Computed values

Within PBEsol, Al-site Ag at the [1-10] symmetric tilt Σ3 (112) grain boundary in CsCl-type RhAl (solute coverage of one atom per 0.87 nm²) (remark: not checked against measurements) is found to have a min E_seg vs. substitutional solute in bulk RhAl (E_seg < 0: segregation favored) of -0.42 eV.